When an unsaturated bond on a Si atom bonded to three N atoms, close to the interface of Si3N4 on the polar faces of GaN (1.0 Å into the amorphous Si3N4 from interface 2, the N face, (000-1), of GaN against Si3N4, total charge 0, reaction: Si-H → bare Si + H on a nearby anion) is calculated with r2SCAN (remark: one path at one site in one model; the bonds that change differ from those named; not checked against measurements), the forward activation energy is 1.85 eV, the reverse energy barrier is 0.54 eV and the total-energy change from initial to final state is 1.31 eV.

We ran PBE0-D3(BJ)//ωB97X-D3(BJ) on gaseous BCl2(NH2) (name: aminodichloroborane) (remark: not checked against measurements) and found that its adiabatic IP is 10.41 eV.